Calculated properties

Mn2Ru3Al4 [P-3m1] was studied in DFT (r2SCAN), where its density ρ equals 7.06 g/cc, its decomposition energy ΔE_d (compound minus competing phases) equals 152 meV atom⁻¹, its cohesive energy equals 4.88 eV/atom and its DOS at E_F equals 0.25 per eV per atom.
C16 Ni1 O48 Ti7 [P1̄] was studied in DFT (r2SCAN), where its density ρ equals 2.71 g/cc, its decomposition energy ΔE_d (compound minus competing phases) equals 68 meV atom⁻¹ and its cohesive energy equals 5.96 eV/atom.
Within r²SCAN+rVV10, Ga1 Li1 Zn3 [Cmcm] is found to have a density ρ of 6.11 g/cc, a decomposition energy ΔE_d (compound minus competing phases) of 49 meV atom⁻¹, a cohesive energy of 2.06 eV/atom and a DOS at E_F of 0.17 per eV per atom.
Within DFT (r2SCAN), Ru2SeS3 [P21] is found to have a density ρ of 6.69 g/cc, a decomposition energy ΔE_d (compound minus competing phases) of 25 meV atom⁻¹ and a cohesive energy of 4.63 eV/atom.
magnesium indium oxide [P4₁22] was studied in r²SCAN+rVV10, where its density ρ equals 6.09 g/cc, its decomposition energy ΔE_d (compound minus competing phases) equals 31 meV atom⁻¹ and its cohesive energy equals 4.83 eV/atom.
In the lab, Pr2W3O12 (C2/c) shows a density of 6870 kg/m³. Within DFT (r2SCAN), Pr2W3O12 [C2/c] is found to have a density ρ of 6.74 g/cc and a decomposition energy ΔE_d (compound minus competing phases) of -8 meV atom⁻¹.
Within r²SCAN+rVV10, Ag2 Cd1 Se2 Si1 Te2 [Fmm2] is found to have a density ρ of 5.68 g/cc, a decomposition energy ΔE_d (compound minus competing phases) of 71 meV atom⁻¹ and a cohesive energy of 3.13 eV/atom.
Al3 Ga2 Ta2 Zn1 [P4̄m2] was studied in DFT (r2SCAN), where its density ρ equals 8.71 g/cc, its decomposition energy ΔE_d (compound minus competing phases) equals 58 meV atom⁻¹, its cohesive energy equals 4.49 eV/atom and its DOS at E_F equals 0.23 per eV per atom.
Within DFT (r2SCAN), MnCr2Se4 [C2/m] is found to have a density ρ of 5.50 g/cc, a decomposition energy ΔE_d (compound minus competing phases) of 27 meV atom⁻¹ and a cohesive energy of 3.77 eV/atom.
Within DFT (r2SCAN), TiNb4In [Amm2] is found to have a density ρ of 8.07 g/cc, a cohesive energy of 5.54 eV/atom and a DOS at E_F of 0.85 per eV per atom.
Within DFT (r2SCAN), Ga3O3N [R-3m] is found to have a density ρ of 6.28 g/cc, a decomposition energy ΔE_d (compound minus competing phases) of 49 meV atom⁻¹ and a cohesive energy of 4.75 eV/atom.
Al1 Ti4 Zn3 [Pmmm] was studied in r²SCAN+rVV10, where its density ρ equals 5.58 g/cc, its decomposition energy ΔE_d (compound minus competing phases) equals -1 meV atom⁻¹, its cohesive energy equals 3.87 eV/atom and its DOS at E_F equals 0.45 per eV per atom.
Experiment gives Ca3SiO5 (phase not stated) a density of 3.16 g/cm³. Within DFT (r2SCAN), Ca3SiO5 [P63mc] is found to have a density ρ of 3.10 g/cc, a decomposition energy ΔE_d (compound minus competing phases) of 28 meV atom⁻¹ and a cohesive energy of 6.07 eV/atom.
Ga15 O32 Sb1 Zn8 [R3̄m] was studied in r²SCANh, where its density ρ equals 6.24 g/cc and its decomposition energy ΔE_d (compound minus competing phases) equals 49 meV atom⁻¹.
Within DFT-PBEsol, La11ScAu12Bi16 [P-4] is found to have a density ρ of 11.30 g/cc and a decomposition energy ΔE_d (compound minus competing phases) of 16 meV atom⁻¹.
Cu7InCr8O32 [P-1] was studied in r²SCANh, where its density ρ equals 4.20 g/cc and its decomposition energy ΔE_d (compound minus competing phases) equals 12 meV atom⁻¹.
Within DFT (r2SCAN), Cu1 P2 Zr1 [P4/nmm] is found to have a density ρ of 5.97 g/cc, a decomposition energy ΔE_d (compound minus competing phases) of 41 meV atom⁻¹, a cohesive energy of 4.94 eV/atom and a DOS at E_F of 0.34 per eV per atom.
Within DFT (r2SCAN), Ag2BeSiS4 [I-42m] is found to have a density ρ of 4.14 g/cc and a cohesive energy of 3.86 eV/atom.
Within r²SCAN0, F48 Sc1 Ti7 Zn8 [R3̄] is found to have a density ρ of 3.60 g/cc and a decomposition energy ΔE_d (compound minus competing phases) of 37 meV atom⁻¹.
C4 Hf6 Pt1 [Cmcm] was studied in DFT (r2SCAN), where its density ρ equals 13.61 g/cc, its decomposition energy ΔE_d (compound minus competing phases) equals -1 meV atom⁻¹, its cohesive energy equals 7.81 eV/atom and its DOS at E_F equals 0.25 per eV per atom.
6H-BaTcO₃ was studied in DFT (r2SCAN), where its density ρ equals 6.94 g/cc, its decomposition energy ΔE_d (compound minus competing phases) equals -73 meV atom⁻¹ and its cohesive energy equals 5.78 eV/atom.
Within DFT (r2SCAN), Al1 Cu1 Zr1 [Imma] is found to have a density ρ of 6.20 g/cc, a decomposition energy ΔE_d (compound minus competing phases) of 17 meV atom⁻¹, a cohesive energy of 4.85 eV/atom and a DOS at E_F of 0.51 per eV per atom.
Hf5 N4 [C2/m] was studied in DFT (r2SCAN), where its density ρ equals 13.65 g/cc, its decomposition energy ΔE_d (compound minus competing phases) equals 49 meV atom⁻¹, its cohesive energy equals 7.42 eV/atom and its DOS at E_F equals 0.37 per eV per atom.
Within r²SCAN+rVV10, ordered AgInSe₀.₅S₁.₅ [C2] is found to have a density ρ of 5.15 g/cc, a decomposition energy ΔE_d (compound minus competing phases) of 5 meV atom⁻¹ and a cohesive energy of 3.47 eV/atom.
Ni1 P2 W1 [P6₃/mmc] was studied in DFT (r2SCAN), where its density ρ equals 9.41 g/cc, its decomposition energy ΔE_d (compound minus competing phases) equals -49 meV atom⁻¹, its cohesive energy equals 5.36 eV/atom and its DOS at E_F equals 0.24 per eV per atom.
Ni2 Te3 Zr1 [P2₁/m] was studied in r²SCAN+rVV10, where its density ρ equals 6.83 g/cc, its decomposition energy ΔE_d (compound minus competing phases) equals 22 meV atom⁻¹, its cohesive energy equals 4.47 eV/atom and its DOS at E_F equals 0.69 per eV per atom.
Al5 Co2 Ti2 Zr2 [P2/m] was studied in DFT (r2SCAN), where its density ρ equals 4.85 g/cc, its decomposition energy ΔE_d (compound minus competing phases) equals 165 meV atom⁻¹, its cohesive energy equals 4.78 eV/atom and its DOS at E_F equals 0.40 per eV per atom.
Within DFT (r2SCAN), Au7 Ba4 F32 Sb1 [P1] is found to have a density ρ of 5.97 g/cc, a decomposition energy ΔE_d (compound minus competing phases) of 54 meV atom⁻¹ and a cohesive energy of 3.63 eV/atom.
Within DFT (r2SCAN), Ir7 La2 [R3̄m] is found to have a density ρ of 16.39 g/cc, a decomposition energy ΔE_d (compound minus competing phases) of 20 meV atom⁻¹, a cohesive energy of 6.92 eV/atom and a DOS at E_F of 0.88 per eV per atom.
Al5 Sb3 Te3 [Pmm2] was studied in r²SCAN+rVV10, where its density ρ equals 4.36 g/cc, its decomposition energy ΔE_d (compound minus competing phases) equals 7 meV atom⁻¹ and its cohesive energy equals 3.51 eV/atom.
CuBi3 [R-3m] was studied in r²SCAN+rVV10, where its density ρ equals 10.61 g/cc, its decomposition energy ΔE_d (compound minus competing phases) equals 179 meV atom⁻¹, its cohesive energy equals 2.76 eV/atom and its DOS at E_F equals 0.48 per eV per atom.
Within r²SCAN+rVV10, α-BaAl₂Ge₂ is found to have a density ρ of 4.69 g/cc, a cohesive energy of 4.07 eV/atom and a DOS at E_F of 0.057 per eV per atom.